Calculated properties

## amorphous SiO2 with 4.1 OH/nm², reaction acetone → C3H6O* (in which the surface's O-Si bond parts), surface cell area 1.45 nm², p = 10 Pa
transition-state theory on ωB97M-V//r2SCAN+rVV10 results
remark: r2SCAN+rVV10 missed its lab check on sticking probabilities; one patch of a glass that a learned potential made; the slab has a lower form; with estimated vibrations
Arrhenius parameter Ea for the rate constant from the adsorbed state at 250 °C: 2.05 eV
base-10 logarithm of the unimolecular rate constant from the adsorbed state in s⁻¹ at 250 °C: -8.5
log10 of the reverse rate constant in s⁻¹ at 250 °C: -8.3
log10 of the reaction probability per impingement at T = 250 °C: -16.0

## amorphous Si3N4 surface with 4.3 NH2 nm⁻² and 4.3 NH nm⁻², reaction N-H* + SiMe3(NMe2) → N-SiMe3* + HNMe2 (SiMe3(NMe2) = (dimethylamino)trimethylsilane), surface cell area 1.16 nm², p = 10 Pa
transition-state theory on ωB97M-V//r2SCAN+rVV10 results
remark: r2SCAN+rVV10 missed its lab check on sticking probabilities; its edge-sharing tetrahedra may be unusually reactive; one patch of a glass that a learned potential made; the slab has a lower form
Arrhenius parameter Ea for the rate constant from the adsorbed state at 250 °C: 1.41 eV
base-10 logarithm of the unimolecular rate constant from the adsorbed state in s⁻¹ at 250 °C: -2.2
log10 of the reverse rate constant in s⁻¹ at 250 °C: -4.3
log10 of the reaction probability per impingement at T = 250 °C: -13.5

## clean TiN(100) surface, reaction [Cl]* + Ru(EtCp)2 → EtCp* + [Cl]Ru(EtCp) (Ru(EtCp)2 = bis(ethylcyclopentadienyl)ruthenium) at a full inhibitor layer of chlorotrimethylsilane (bound by SiMe3Cl → SiC3H9* + Cl*; 2.2 per nm²), surface cell area 1.78 nm², p = 10 Pa
transition-state theory on rev-vdW-DF2//r2SCAN+rVV10 results
remark: not checked against measurements; from a constrained structure, not a true saddle; the reference layer relaxed to a lower form; with estimated vibrations
Arrhenius parameter Ea for the rate constant from the adsorbed state at 250 °C: 3.36 eV
base-10 logarithm of the unimolecular rate constant from the adsorbed state in s⁻¹ at 250 °C: -18.9
log10 of the reaction probability per impingement at T = 250 °C: -38.6

## clean ruthenium (0001) surface, reaction [C4H7O]* + MoCl5 → Cl* + [C4H7O]MoCl4* at a full inhibitor layer of butanal (bound by butanal → C4H7O* + ½ H2; 3.8 per nm²), surface cell area 1.57 nm², p = 10 Pa
transition-state theory on rev-vdW-DF2//r2SCAN+rVV10 results
remark: not checked against measurements; from a constrained structure, not a true saddle; the adsorbed precursor is ionized, so this holds only at about one per cell; the rate leaves out the wait in a deeper state, so may be far too fast; the top may be a constrained point on the way into the layer; with estimated vibrations
Arrhenius parameter Ea for the rate constant from the adsorbed state at 400 °C: 0.23 eV
base-10 logarithm of the unimolecular rate constant from the adsorbed state in s⁻¹ at 400 °C: 10.4

## amorphous HfO2 with 6.7 OH per nm², reaction O-H* + HfCl4 → O-HfCl3* + HCl at a full inhibitor layer of methanesulfonic acid (bound by MeSO3H + OH* → CH3SO3* + H2O; 4.2 per nm²), less one molecule per cell,, 1.19 nm² cell, gas at 10 Pa
transition-state theory on r2SCAN+rVV10 results
remark: not checked against measurements; one patch of a glass that a learned potential made; the reference layer relaxed to a lower form; with estimated vibrations
Arrhenius parameter Ea for the rate constant from the adsorbed state at 250 °C: 0.77 eV
log10 of the prefactor of the reaction from the adsorbed state in s⁻¹ at 250 °C: 13.1
base-10 logarithm of the unimolecular rate constant from the adsorbed state in s⁻¹ at 250 °C: 5.7
log10 of the reaction probability per impingement at T = 250 °C: -0.4

## clean tungsten (110) surface, reaction [C6H5N]H* + Hf(OiPr)4 → [C6H5N]Hf(OiPr)3* + iPrOH (Hf(OiPr)4 = tetraisopropoxohafnium) at a full inhibitor layer of aniline (bound by aniline → C6H6N* + ½ H2; 2.0 per nm²), surface cell area 1.48 nm², p = 10 Pa
transition-state theory on rev-vdW-DF2//r2SCAN+rVV10 results
remark: not checked against measurements; with estimated vibrations
Arrhenius parameter Ea for the rate constant from the adsorbed state at 250 °C: 0.66 eV
base-10 logarithm of the unimolecular rate constant from the adsorbed state in s⁻¹ at 250 °C: 6.7
log10 of the reverse rate constant in s⁻¹ at 250 °C: 11.8
log10 of the reaction probability per impingement at T = 250 °C: -0.4

## amorphous Al2O3 with 7.2 OH per nm², reaction [C6H6N]* + Mo(CO)6 → [C6H6N]Mo(CO)5* + CO at a full inhibitor layer of aniline (bound by aniline + OH* → C6H6N* + H2O; 4.5 per nm²), less one molecule per cell,, 1.11 nm² cell, gas at 10 Pa
transition-state theory on ωB97M-V//r2SCAN+rVV10 results
remark: not checked against measurements; one patch of a glass that a learned potential made; the slab has a lower form; with estimated vibrations
Arrhenius parameter Ea for the rate constant from the adsorbed state at 250 °C: 1.59 eV
base-10 logarithm of the unimolecular rate constant from the adsorbed state in s⁻¹ at 250 °C: -3.1
log10 of the reverse rate constant in s⁻¹ at 250 °C: 4.6
log10 of the reaction probability per impingement at T = 250 °C: -15.8

## bare Mo(110), reaction Mo(C6H6)2 → C12H11Mo* + H* (by C-H scission) at a full inhibitor layer of bis(dimethylamino)dimethylsilane (bound by SiMe2(NMe2)2 → SiC6H17N2* + ½ H2; 2.0 per nm²), 1.54 nm² cell, gas at 10 Pa
transition-state theory on optB88-vdW//r2SCAN+rVV10 results
remark: not checked against measurements; an unconfirmed saddle; the inhibitors move aside, over an unknown barrier; with estimated vibrations
Arrhenius parameter Ea for the rate constant from the adsorbed state at 250 °C: 1.73 eV
base-10 logarithm of the unimolecular rate constant from the adsorbed state in s⁻¹ at 250 °C: -5.0
log10 of the reverse rate constant in s⁻¹ at 250 °C: 6.4